Computed values

Q: What does GGA-PBEsol give for cubic (B1) Al0.67Sc0.33N with 6.25% Ca on the cation sublattice and 2.08% compensating vacancies on the N sublattice (stress-free, one quasi-random Al29Sc16Ca3N47 cell) (remark: the same calculation in HSE06 missed its lab check)?
A: The theoretical energy band gap (counting any defect levels) is 0.64 eV.

Task: estimate the HSE06 on r2SCAN+rVV10 geometries result for parallel-stacked bilayer MoSe2 in AbA BcB registry (at +1% biaxial strain, sites lettered from the bottom, anions in capitals) (remark: not checked against measurements).
Answer: theoretical energy band gap 1.52 eV

Task: estimate the HSE06 on r2SCAN+rVV10 geometries result for ZrO2 (monoclinic, P21/c) (clamped to the polar phase's (011) plane at +1% biaxial strain, in its own lowest orientation) (remark: not checked against measurements).
Answer: theoretical energy band gap 5.34 eV

Task: estimate the DD-PBE0 on r2SCAN+rVV10 geometries result for indium- and vanadium-doped TiO2 anatase (1 In and 1 V in place of titanium in 8 formula units) (lowest arrangement found, stress-free, space group Cmm2) (remark: not checked against measurements).
Answer: theoretical energy band gap 3.30 eV

Task: estimate the HSE06 on r2SCAN+rVV10 geometries result for polar o-Hf0.5Zr0.5O2 with 3.12% of the cations replaced by Pb and 1.56% of the O sites left vacant as compensation (stress-free, one quasi-random Zr16Hf15PbO63 cell) (remark: not checked against measurements).
Answer: theoretical energy band gap (counting any defect levels) 4.26 eV

Q: What does HSE06 on r2SCAN+rVV10 geometries give for the 180° polarization domain wall on the (100) plane of orthorhombic Hf0.5Zr0.5O2 (space group No. 29, Pca2_1) (with the tetragonal pattern reversed and the polar layers in register, cations ordered in planes that alternate along c, at -2% biaxial strain across the polar axis) (remark: not checked against measurements)?
A: The theoretical energy band gap (of a single domain, on the supercell's k-mesh) is 5.64 eV, the theoretical energy band gap (with the walls, on the supercell's k-mesh) is 5.50 eV, the ΔE_VBM relative to a single domain is 0.11 eV and the conduction band minimum relative to that of a single domain is -0.04 eV.

Q: What does r2SCAN+rVV10 give for polar orthorhombic (Pca21) Hf0.5Zr0.5O2 with uncompensated vacancies on 4.69% of the O sites (stress-free, one quasi-random Hf16Zr16O61 cell) (remark: not checked against measurements)?
A: The theoretical energy band gap (counting any defect levels) is 1.57 eV.

Q: What does optB86b-vdW give for a 5-layer stack of WSe2 in AbA BcB AbA BcB CaC stacking (sites lettered from the bottom, anions in capitals) (remark: not checked against measurements)?
A: The theoretical energy band gap is 1.08 eV.

Q: What does HSE06 on r2SCAN+rVV10 geometries give for cation-codoped polar orthorhombic ZrO2 containing Gd (12.5% of cation sites) and Nb (12.5% of cation sites) (stress-free, one quasi-random Zr24Gd4Nb4O64 cell, uniform polarization reversal through the tetragonal structure) (remark: 4f levels left out)?
A: The theoretical energy band gap (at the transition state) is 4.74 eV.

Q: What does GGA-PBEsol give for wurtzite AlN with Ca on 6.25% of the cation sites and compensating vacancies on 2.08% of the N sites (stress-free, one quasi-random Al45Ca3N47 cell) (remark: the same calculation in HSE06 missed its lab check)?
A: The theoretical energy band gap (counting any defect levels) is 1.56 eV.

Task: estimate the HSE06 on r2SCAN+rVV10 geometries result for Mg-doped wurtzite ZnO with Mg on 50% of cation sites, confined to alternate (0001) planes (stress-free, Zn24Mg24O48 cell) (remark: this method missed its lab check).
Answer: theoretical energy band gap (counting any defect levels) 3.57 eV

Q: What does HSE06 on r2SCAN+rVV10 geometries give for Te-substituted anatase TiO2 (1 Te on Ti sites per 16 formula units) (stress-free, space group C2) (remark: not checked against measurements; functionals give different space groups)?
A: The theoretical energy band gap is 1.68 eV.

Task: estimate the HSE06 on r2SCAN+rVV10 geometries result for polar o-ZrO2 co-doped with cation-site Y (12.5%) and anion-site F (6.25%) (stress-free, one quasi-random Zr28Y4O60F4 cell, uniform polarization reversal through the tetragonal structure) (remark: the tetragonal structure is distorted).
Answer: theoretical energy band gap (at the transition state) 5.62 eV

Task: estimate the HSE06 on r2SCAN+rVV10 geometries result for the P21/c monoclinic phase of HfO2 with Y dopants on 12.5% of cation sites and Ta co-dopants on 12.5% (stress-free, one quasi-random Hf24Y4Ta4O64 cell) (remark: not checked against measurements).
Answer: theoretical energy band gap (counting any defect levels) 5.02 eV

Q: What does HSE06 on r2SCAN+rVV10 geometries give for the Ruddlesden–Popper (RP) compound Sr2TiO4 ((001) film at -2% biaxial strain, space group I4/mmm) (remark: not checked against measurements)?
A: The theoretical energy band gap is 3.69 eV.

Q: What does HSE06 on r2SCAN+rVV10 geometries give for polar orthorhombic HfO2 (space group 29) with a cation-site Ce fraction of 9.38% (stress-free, one quasi-random Hf29Ce3O64 cell, uniform polarization reversal with the polar and spacer layers swapping roles) (remark: another path to the same state is lower)?
A: The theoretical energy band gap (at the transition state) is 4.08 eV.